Calculated properties

| Crystal | Symmetry | Case | Theory | Remark | Result |
|---|---|---|---|---|---|
| cubic aluminium arsenide (AlAs) | F-43m | in tension along [110], other stresses relaxed | r2SCAN | - | transverse strain (perpendicular to the load and to [001], at 15% tensile strain) 0.2 %; transverse strain (perpendicular to the load and to [001], at 17.5% tensile strain) 0.3 %; transverse strain (perpendicular to the load and to [001], at 20% tensile strain) 0.3 %; transverse strain (perpendicular to the load and to [001], at 22.5% tensile strain) 0.4 %; transverse strain (perpendicular to the load and to [001], at 25% tensile strain) 0.4 %; transverse strain (perpendicular to the load and to [001], at 27.5% tensile strain) 0.2 % |
| cubic ruthenium monoaluminide (RuAl) | Pm-3m | in compression along [111], other stresses relaxed | r2SCAN | past the first instability in r2SCAN | transverse strain (along [1-10], at 12% compressive strain) 3.0 %; transverse strain (along [1-10], at 14% compressive strain) 3.6 %; transverse strain (along [1-10], at 16% compressive strain) 4.3 %; transverse strain (along [1-10], at 18% compressive strain) 5.0 %; transverse strain (along [1-10], at 20% compressive strain) 5.9 %; transverse strain (along [1-10], at 22% compressive strain) 6.7 % |
| cubic carbon (C) | Fd-3m | in tension along [210], other stresses relaxed | r2SCAN | past the first instability in r2SCAN | transverse strain (along [001], at 20% tensile strain) -1.4 %; transverse strain (along [001], at 22.5% tensile strain) -1.5 %; transverse strain (along [001], at 25% tensile strain) -1.7 %; transverse strain (along [001], at 27.5% tensile strain) -1.8 %; transverse strain (along [001], at 30% tensile strain) -2.0 % |
| tetragonal barium metatitanate (BaTiO3) | P4mm | tetragonal perovskite structure, in tension along [001], other stresses relaxed | r2SCAN | in r2SCAN the structure is unstable, or nearly so, even before it's strained; the structure may change to another form before the highest stress | transverse strain (along [100], at 55% tensile strain) -7.0 %; transverse strain (along [100], at 57.5% tensile strain) -6.4 % |
| Ta | Im-3m | in tension along [210], other stresses relaxed | r2SCAN | - | transverse strain (perpendicular to the load and to [001], at 15% tensile strain) -1.3 %; transverse strain (perpendicular to the load and to [001], at 17.5% tensile strain) -2.1 %; transverse strain (perpendicular to the load and to [001], at 18.8% tensile strain) -2.5 %; transverse strain (perpendicular to the load and to [001], at 20% tensile strain) -2.8 % |
| hexagonal aluminium nitride (AlN) | P63mc | wurtzite structure, in tension along [2-1-10], other stresses relaxed | r2SCAN | - | transverse strain (along [0001], at 1% tensile strain) -0.2 %; transverse strain (along [0001], at 2.5% tensile strain) -0.5 %; transverse strain (along [0001], at 5% tensile strain) -1.1 %; transverse strain (along [0001], at 7.5% tensile strain) -1.7 %; transverse strain (along [0001], at 10% tensile strain) -2.4 %; transverse strain (along [0001], at 12.5% tensile strain) -3.3 % |
| cubic aluminium (Al) | Fm-3m | under a constant hydrostatic pressure of 4 GPa, in tension along [100], other stresses relaxed, stress and strain counted from the hydrostatic state | r2SCAN | - | transverse strain (along [010], at 1% tensile strain) -0.3 %; transverse strain (along [010], at 2.5% tensile strain) -0.7 %; transverse strain (along [010], at 5% tensile strain) -1.4 %; transverse strain (along [010], at 7.5% tensile strain) -1.9 %; transverse strain (along [010], at 10% tensile strain) -2.4 %; transverse strain (along [010], at 12.5% tensile strain) -2.8 % |
| TiN | Fm-3m | in compression along [111], other stresses relaxed | r2SCAN | - | transverse strain (along [1-10], at 21% compressive strain) 8.2 %; transverse strain (along [1-10], at 22% compressive strain) 8.9 % |
| cubic molybdenum (Mo) | Im-3m | in tension along [110], other stresses relaxed | r2SCAN | - | transverse strain (along [001], at 1% tensile strain) -0.2 %; transverse strain (along [001], at 2.5% tensile strain) -0.4 %; transverse strain (along [001], at 5% tensile strain) -0.7 %; transverse strain (along [001], at 7.5% tensile strain) -1.0 %; transverse strain (along [001], at 10% tensile strain) -1.3 %; transverse strain (along [001], at 12.5% tensile strain) -1.7 % |
| tetragonal moly disilicide (MoSi2) | I4/mmm | C11b structure, in tension along [001], other stresses relaxed | r2SCAN | past the first instability in r2SCAN | transverse strain (along [100], at 10% tensile strain) -1.6 %; transverse strain (along [100], at 12.5% tensile strain) -1.9 %; transverse strain (along [100], at 15% tensile strain) -2.2 %; transverse strain (along [100], at 17.5% tensile strain) -2.5 %; transverse strain (along [100], at 20% tensile strain) -2.8 %; transverse strain (along [100], at 22.5% tensile strain) -3.0 % |
| InP | F-43m | ordered alloy with Sc on 1 of 8 In sites, neutral In7ScP8 cell of symmetry F-43m, in tension along [111], other stresses relaxed | r2SCAN | - | transverse strain (along [1-10], at 1% tensile strain) -0.3 %; transverse strain (along [1-10], at 2.5% tensile strain) -0.6 %; transverse strain (along [1-10], at 5% tensile strain) -1.2 %; transverse strain (along [1-10], at 7.5% tensile strain) -1.7 %; transverse strain (along [1-10], at 10% tensile strain) -2.1 %; transverse strain (along [1-10], at 12.5% tensile strain) -2.4 % |
| cubic wolfram (W) | Im-3m | under a constant hydrostatic tension of 2 GPa, in tension along [111], other stresses relaxed, stress and strain counted from the hydrostatic state | r2SCAN | - | transverse strain (perpendicular to the load and to [1-10], at 1% tensile strain) -0.3 %; transverse strain (perpendicular to the load and to [1-10], at 2.5% tensile strain) -0.7 %; transverse strain (perpendicular to the load and to [1-10], at 5% tensile strain) -1.4 %; transverse strain (perpendicular to the load and to [1-10], at 7.5% tensile strain) -2.1 %; transverse strain (perpendicular to the load and to [1-10], at 10% tensile strain) -2.8 %; transverse strain (perpendicular to the load and to [1-10], at 12.5% tensile strain) -3.3 % |
| cubic iridium (Ir) | Fm-3m | in tension along [221], other stresses relaxed | r2SCAN | past the first instability in r2SCAN | transverse strain (perpendicular to the load and to [1-10], at 7.5% tensile strain) -2.1 %; transverse strain (perpendicular to the load and to [1-10], at 8.8% tensile strain) -2.5 %; transverse strain (perpendicular to the load and to [1-10], at 10% tensile strain) -3.0 %; transverse strain (perpendicular to the load and to [1-10], at 11.2% tensile strain) -3.5 %; transverse strain (perpendicular to the load and to [1-10], at 12.5% tensile strain) -4.3 % |
| hexagonal carborundum (SiC) | P63mc | 4H polytype, in tension along [10-11], other stresses relaxed | r2SCAN | - | transverse strain (along [-12-10], at 1% tensile strain) -0.1 %; transverse strain (along [-12-10], at 2.5% tensile strain) -0.2 %; transverse strain (along [-12-10], at 5% tensile strain) -0.3 %; transverse strain (along [-12-10], at 7.5% tensile strain) -0.4 %; transverse strain (along [-12-10], at 10% tensile strain) -0.4 %; transverse strain (along [-12-10], at 12.5% tensile strain) -0.5 % |
| hexagonal tantalum(III) nitride (TaN) | P-6m2 | WC-type structure, under a constant hydrostatic tension of 2 GPa, in tension along [0001], other stresses relaxed, stress and strain counted from the hydrostatic state | r2SCAN | past the first instability in r2SCAN | transverse strain (perpendicular to the load and to [2-1-10], at 32.5% tensile strain) -1.7 %; transverse strain (perpendicular to the load and to [2-1-10], at 35% tensile strain) -1.7 %; transverse strain (perpendicular to the load and to [2-1-10], at 37.5% tensile strain) -1.8 % |
| Co | P63/mmc | in compression along [0001], other stresses relaxed | PBEsol | - | transverse strain (along [2-1-10], at 0.8% compressive strain) 0.2 %; transverse strain (along [2-1-10], at 2% compressive strain) 0.5 %; transverse strain (along [2-1-10], at 4% compressive strain) 1.0 %; transverse strain (along [2-1-10], at 6% compressive strain) 1.6 %; transverse strain (along [2-1-10], at 8% compressive strain) 2.4 %; transverse strain (along [2-1-10], at 10% compressive strain) 3.3 % |